First-principles data

We ran ωB97M-V//ωB97X-D3(BJ) on gaseous AlCpH (name: (cyclopentadienyl)hydridoaluminium) and found that its Al 3p character of the excess-electron orbital in the rearranged anion is 40 %, its Al 3s character of the excess-electron orbital in the rearranged anion is 39 %, its H 1s character of the excess-electron orbital in the rearranged anion is 16 % and its RMS radius of the excess-electron orbital in the rearranged anion is 2.0 angstrom.

We ran ωB97M-V//ωB97X-D3(BJ) on gaseous Al(C5Me5)Me2 (name: dimethyl(pentamethylcyclopentadienyl)aluminium) (remark: the ion is at best metastable) and found that its Al 3p character of the excess-electron orbital in the rearranged anion is 52 %, its Al 3s character of the excess-electron orbital in the rearranged anion is 16 %, its C 2p character of the excess-electron orbital in the rearranged anion is 12 %, its H 1s character of the excess-electron orbital in the rearranged anion is 7 %, its C 2s character of the excess-electron orbital in the rearranged anion is 4 % and its contribution from outside the free atoms' occupied shells to the added electron's orbital in the rearranged anion is 9 %.